According to M06-SX, anti-ReO3-type trisodium nitride has a density of states within about 0.2 eV of the Fermi level of 0.625 states/eV per atom and a mean Fermi velocity of 1.022 10⁵ m/s.

According to OFR2, barium bismuth oxide (BaBiO₃) (space group Pm3̄m, No. 221) has a density of states within about 0.2 eV of the Fermi level of 0.161 states/eV per atom.

At the LDA level, WVS₄ (space group Cmm2, No. 35) (on the lattice of WMoS4) shows a density of states within about 0.2 eV of the Fermi level of 0.486 states/eV per atom.

According to HSE06, Cd₃NbAu₄ (space group P4/mmm, No. 123) has a density of states within about 0.2 eV of the Fermi level of 0.332 states/eV per atom, a shear modulus (Hill average) of 37.56 GPa, a Young's modulus (Hill average) of 101.9 GPa, an elastic constant C11 of 164.0 GPa, an elastic constant C12 of 81.77 GPa and an elastic constant C13 of 105.9 GPa.

According to LDA, Mn2CoPb (space group F-43m) has a density of states within about 0.2 eV of the Fermi level of 1.333 states/eV per atom, a mean Fermi velocity of 2.081 10⁵ m/s, a spin polarisation near the Fermi level of -54.62 % and a largest spin moment on one atom of 3.143 μB.

At the r²SCAN level, Ba₂CuO₂Cl₂ (space group I4/mmm, No. 139) shows a density of states within about 0.2 eV of the Fermi level of 0.124 states/eV per atom.

According to HSEsol, Sc2PdSb3 (space group P-4m2) (+1.5% biaxial strain in the (001) plane, other dimensions held) has a density of states within about 0.2 eV of the Fermi level of 0.448 states/eV per atom.

According to r²SCAN+SOC, Sc3FeN (space group Pm-3m) has a density of states within about 0.2 eV of the Fermi level of 0.682 states/eV per atom, a largest spin moment on one atom of 2.790 μB and a largest orbital moment on one atom, in size of 0.055 μB.

According to v2-sregTM, Ru4PtNi (space group P3m1) has a density of states within about 0.2 eV of the Fermi level of 0.987 states/eV per atom.

According to r²SCAN, Au₂Ag₆Bi (space group Immm, No. 71) (remark: doubtful) has a density of states within about 0.2 eV of the Fermi level of 0.245 states/eV per atom.

At the LDA level, Hf₆RuTeSe (space group P6̄, No. 174) shows a density of states within about 0.2 eV of the Fermi level of 0.604 states/eV per atom.

At the TASK level, PtP (space group R3̄m, No. 166) shows a density of states within about 0.2 eV of the Fermi level of 0.455 states/eV per atom and a mean Fermi velocity of 7.026 10⁵ m/s.

At the AM05 level, NbAuMg (space group P6₃/mmc, No. 194) shows a density of states within about 0.2 eV of the Fermi level of 0.844 states/eV per atom.

At the OFR2 level, Pt₃TeSe₃S₂ (space group Cm, No. 8) (-4.5% biaxial strain in the (010) plane) shows a density of states within about 0.2 eV of the Fermi level of 0.224 states/eV per atom.

At the PBEsol level, CoCd (space group P6/mmm, No. 191) (spins up-up-down) (remark: doubtful) shows a density of states within about 0.2 eV of the Fermi level of 1.542 states/eV per atom, a spin polarisation near the Fermi level of -6.24 % and an energy relative to the parallel start of 149.1 meV per Co atom.

Measurements on unstrained Mn3B4 (Immm) find an ordered moment of 2.92 μB (powder, for Mn, Mn at 2(c) site, neutron diffraction). According to r²SCAN, Mn₃B₄ (space group Immm, No. 71) (+2% biaxial strain in the (010) plane, other dimensions held) has a density of states within about 0.2 eV of the Fermi level of 0.286 states/eV per atom, a spin polarisation near the Fermi level of 3.16 % and a largest spin moment on one atom of 2.546 μB.

According to PBEsol, NiAs-type aluminium arsenide (-1% uniaxial strain along [0001]) has a density of states within about 0.2 eV of the Fermi level of 0.189 states/eV per atom, a mean Fermi velocity of 7.061 10⁵ m/s, an energy relative to the unstrained cell of 0.452 meV/atom and a uniaxial stress, positive in tension of -0.859 GPa.

At the PBEsol level, IrCu₆ (space group R3̄m, No. 166) (-1% uniaxial strain along [0001]) shows a density of states within about 0.2 eV of the Fermi level of 0.415 states/eV per atom, an energy relative to the unstrained cell of 1.269 meV/atom and a uniaxial stress, positive in tension of -3.097 GPa.

According to LDA, TiNiAl₆ (space group C2/m, No. 12) has a density of states within about 0.2 eV of the Fermi level of 0.418 states/eV per atom.

At the MS-PBEl level, Mn₂Ni₄PtPd (space group Pmmm, No. 47) (+2.25% biaxial strain in the (001) plane) shows a density of states within about 0.2 eV of the Fermi level of 0.554 states/eV per atom, a spin polarisation near the Fermi level of -16.43 % and a largest spin moment on one atom of 3.765 μB.

According to LDA, Au₄Ag₂In₃ (space group C2/m, No. 12) has a density of states within about 0.2 eV of the Fermi level of 0.293 states/eV per atom.

According to HSE06, Y4STe5 (space group C2/m) (on the lattice of Sc4STe5) has a density of states within about 0.2 eV of the Fermi level of 0.120 states/eV per atom.

At the LDA level, GaBiSe (space group R-3m) shows a density of states within about 0.2 eV of the Fermi level of 0.405 states/eV per atom.

According to optPBE-vdW, NbSn (space group I4/mmm) has a density of states within about 0.2 eV of the Fermi level of 0.782 states/eV per atom and a mean Fermi velocity of 3.441 10⁵ m/s.

According to PBEsol, Eu2HgSeTe2 (space group I4/mmm) has a density of states within about 0.2 eV of the Fermi level of 2.382 states/eV per atom, a spin polarisation near the Fermi level of 93.46 % and a largest spin moment on one atom of 6.663 μB.

At the LDA level, Nb₄Cu₃ (space group P6/mmm, No. 191) shows a density of states within about 0.2 eV of the Fermi level of 0.887 states/eV per atom.

According to HSE06, zirconium monosulfide (ZrS) (space group P4/nmm, No. 129) (+3% biaxial strain in the (110) plane) has a density of states within about 0.2 eV of the Fermi level of 0.490 states/eV per atom.

At the BEEF-vdW level, Au₃AsSe₄ (space group P4̄3m, No. 215) shows a density of states within about 0.2 eV of the Fermi level of 0.655 states/eV per atom, a shear modulus (Hill average) of 7.79 GPa, a Young's modulus (Hill average) of 22.26 GPa, an elastic constant C11 of 57.52 GPa, an elastic constant C12 of 48.90 GPa and an elastic constant C44 of 11.59 GPa.

According to optPBE-vdW, ZrIr3Ge4 (space group Pm) has a density of states within about 0.2 eV of the Fermi level of 0.450 states/eV per atom.

According to SCAN, RhPd8 (space group I4/mmm) (+0.75% biaxial strain in the (001) plane) has a density of states within about 0.2 eV of the Fermi level of 2.080 states/eV per atom.

At the optB88-vdW level, γ''-NbNi3 (space group I4/mmm) shows a density of states within about 0.2 eV of the Fermi level of 0.416 states/eV per atom and a mean Fermi velocity of 4.086 10⁵ m/s.

According to LDA, CrCo (space group P4/mmm, No. 123) has a density of states within about 0.2 eV of the Fermi level of 0.753 states/eV per atom and a mean Fermi velocity of 4.203 10⁵ m/s.